DFT results

Sr2Ta2O5N (#123)
functional: r2SCAN meta-GGA
ε′(633 nm): 1.5
imaginary part of the dielectric function at 633 nm: 0.29